Simulation summary

Ge2AsSe [R-3m] by r²SCAN → shear modulus 27 GPa, E-modulus 72 GPa
SnAs$_{3}$ [P2/m], temperature: 300 by Boltzmann equation in PET-MAD, on a structure that the potential relaxed and DFT didn't → direction-averaged lattice thermal conductivity at 300 K from the phonon BTE with a machine-learning interatomic potential 11.26 W/mK, phonon thermal conductivity in the direction of highest conductivity at 300 K from Boltzmann transport calculations with an ML potential 24.52 W/mK, MLIP-BTE phonon thermal conductivity at 300 K, minimised over all directions 2.15 W/mK, lattice thermal conductivity anisotropy ratio κ$_{max}$/κ$_{min}$ at 300 K (BTE, machine-learned potential) 11.38, average isotopically pure lattice thermal conductivity at 300 K (BTE, machine-learning potential) 11.51 W/mK, mode-averaged relative phonon linewidth ⟨Γ/ω⟩ (MLFF + BTE, 300 K) 0.56 %
EuCuIn$_{4}$ [Cmcm] by r²SCAN → bulk elastic modulus 55 GPa
(001)-oriented B$_{2}$AsP surface [I-42d] by r²SCAN → surface energy σ 2.02 J/m²